Simulation summary

| Crystal | Space group | measured | Functional | Hill-averaged shear modulus G_H [GPa] | Hill Young's modulus E_H [GPa] | Elastic stiffness coefficient c11 [GPa] | Elastic stiffness coefficient c12 [GPa] | Elastic stiffness coefficient c13 [GPa] |
|---|---|---|---|---|---|---|---|---|
| bismuth triselenide | P-3m1 | Bi2Se3 (R-3m): Young's modulus 110.2 GPa (Se-deficient, Bi-rich, c-axis-oriented film on InP(111), nanoindentation) | r2SCAN+D3(BJ) | 16.15 | 41.66 | 77.21 | 26.58 | 17.83 |